Simulation summary

The point defect As_Bi in monoclinic Ba2SrNBi [P2/m, no. 10] (1 in every 6 substituted) was studied in B3LYP, where its theoretical largest Eg near the Fermi energy equals 0.872 eV and its theoretical energy of the lowest unoccupied state relative to the highest occupied state equals 0.872 eV.
rhombohedral ScPt2Zn2Ga2 [R-3m, no. 166] was studied in PBEsol (remark: without LO-TO splitting), where its top zone-centre optical mode equals 286 1/cm.
A sheet of MoReS3Te [Pm] (3 layers) was studied in r2SCAN (remark: doubtful), where its work function Φ equals 3.9 eV.
Within r2SCAN+SOC, a neutral Ag-on-Pd antisite (site 5 of 5) in Pd12Ag3Cu [P4/mmm] (32-atom cell) is found to have an average DOS within approximately ±0.4 eV of the Fermi level of 0.863 states/eV per atom.
Within PBEsol+DMFT, the point defect Li_Ta in cubic TaCo2 [Fd-3m, no. 227] (1 in every 8 substituted) is found to have a largest persistent d-electron local moment in the paramagnet of 0.252 μB and a maximum equal-time d-shell moment of 1.477 μB.
Within PBEsol, the point defect Ti_Y in trigonal YNiIn [P31m, no. 157] (1 in every 9 substituted) is found to have an average DOS within approximately ±0.4 eV of the Fermi level of 0.696 states/eV per atom.
Within PBEsol, tetragonal SmCo2B2 [I4/mmm, no. 139] is found to have a net magnetization of 1.1 Bohr magnetons per atom.
monoclinic Ca2Pd3Sb2 [C2/m, no. 12] was studied in HSE06, where its average DOS within approximately ±0.2 eV of the Fermi level equals 0.332 states/eV per atom.
Within PBEsol+D3(BJ), triclinic Na6Ca3Ge3Se2Br16 [P1, no. 1] (closely spaced impurity pair) (remark: doubtful: it includes the strain energy of another functional's geometry) is found to have a pair binding energy (negative = bound) of -0.859 eV.
The point defect Pt_Ga in cubic Sc2AgGa [Fm-3m, no. 225] (1 in every 8 substituted) was studied in HSE06, where its average DOS within approximately ±0.4 eV of the Fermi level equals 0.463 states/eV per atom.
rhombohedral Sc2CdSnO6 [R3, no. 146] was studied in HSE06, where its theoretical largest Eg near the Fermi energy equals 4.314 eV and its theoretical energy of the lowest unoccupied state relative to the highest occupied state equals 4.314 eV.
Within HSE06, the point defect As_Se (site 2 of 4) in trigonal Ta2WSe4Te2 [P3m1, no. 156] (1 in every 16 substituted) (remark: doubtful: the cell's symmetry or starting geometry may have kept it from a lower structure) is found to have an average DOS within approximately ±0.4 eV of the Fermi level of 0.451 states/eV per atom.